| formula | space group | system | theory | remark | result |
|---|---|---|---|---|---|
| trigonal AgAl6Co3Ni2 | P-3m1 | - | DFT (PBEsol) | doubtful: it includes the strain energy of another functional's geometry | ΔE_f -0.46 eV/atom |
| Mo2S3Se | - | sheet, +1.5% uniaxial strain along a shortest lattice vector | DFT (PBE) | - | m_e* 0.46 m₀ |